Calculated properties

Within BEEF-vdW, the point defect Bi_Se (site 1 of 2) in 3R-NbSe₂ (1 in 32) (remark: doubtful: it includes the strain energy of another functional's geometry) is found to have a substitutional energy of 1.52 eV. The point defect Se_S (site 2 of 3) in orthorhombic Pb₃SnS₄ [#31] (1 in 16) was studied in vdW-DF-cx (remark: doubtful: it includes the strain energy of another functional's geometry), where its substitutional energy equals 0.37 eV. The point defect Cd_In in trigonal InGa₅S₆ [#156] (1 in 4) was studied in LDA (remark: doubtful: it includes the strain energy of another functional's geometry), where its substitutional energy equals 1.23 eV. The point defect In_Ga (site 3 of 3) in monoclinic Ga₃AlAs₂Sb₂ [#6] (1 in 12) was studied in PBEsol, where its substitutional energy equals 0.43 eV. The point defect Ni_Pt (site 3 of 4) in tetragonal Pt₉AlSn₂ [#123] (1 in 36) was studied in PBEsol, where its substitutional energy equals 0.20 eV. The point defect N_P in rhombohedral Sc₂PAs [#166] (1 in 13) was studied in r2SCAN+rVV10+SOC, where its substitutional energy equals 0.75 eV. Within PBEsol, the point defect In_Mg (site 1 of 2) in monoclinic MgCd₂ZnO₄ [#8] (1 in 4) (remark: doubtful: it relaxed to a cell whose proportions differ from the given one's by over 8%) is found to have a substitutional energy of 2.33 eV. Within r2SCAN, the point defect Cd_In (site 2 of 2) in rhombohedral InGaSb₂ [#160] (1 in 8) is found to have a substitutional energy of 0.53 eV.